[PBEsol0] ScBAl2N4 (space group P3m1): calculated lowest direct bandgap = 3.871 eV
[PBEsol] GaAl4BN6 (space group P3m1): calculated lowest direct bandgap = 3.502 eV
[PBEsol] alpha-Zr2N2S, +1.2% biaxial strain in the (11-20) plane: calculated lowest direct bandgap = 1.596 eV
[HSE06@PBE] BaSrO2 (space group P4/mmm): calculated lowest direct bandgap = 3.877 eV